the GeH(OH)2–GeH3 molecule in water (bond at the dash intact, prior to any attack) was studied in ωB97M-V/SMD//B3LYP-D4, where its Ge-Ge Wiberg bond order (bond to the leaving group) equals 0.94, its intrinsic atomic orbital charge on the central Ge equals 1.05 e, its intrinsic atomic orbital charge on the leaving Ge equals 0.25 e, its HOMO energy equals -9.793 eV and its LUMO energy (may be a diffuse state) equals 1.009 eV.
Within PBEsol on rescaled r2SCAN geometries, B trapped at a vacancy in Ir in Fm-3m, #225 (CN(B–Ir) = 5, incl. E_f(vacancy), ref. rhombohedral α-B) (remark: not checked against measurements) is found to have a solution energy (without zero-point energy) of 1.65 eV.
Within PBEsol on r2SCAN geometries, substitutional Ru on the Cu site in amorphous Cu50Zr50 (mean of the per-site values) (remark: not checked against measurements; a learned potential made the glass; some hops end in hardly any well; only 2 sites gave a value; sites were chosen for an easy hop of the host's atom) is found to have a barrier to hop into a neighbouring Cu vacancy of 1.16 eV.
The reaction MoCp2H2 → C10H11Mo* + H* (by C-H scission; MoCp2H2 = bis(cyclopentadienyl)dihydridomolybdenum) at a full inhibitor layer of acetic acid (bound by AcOH → C2H3O2* + ½ H2; 7.4 per nm²), less one molecule per cell, on clean W(110) (1.48 nm² periodic slab model) was studied in r2SCAN+rVV10, where its Bader charge of the reacting W atom at the transition state equals 0.17 e, its Bader charge of the reacting C atom at the transition state equals -0.14 e and its Bader charge of the reacting H atom at the transition state equals -0.18 e.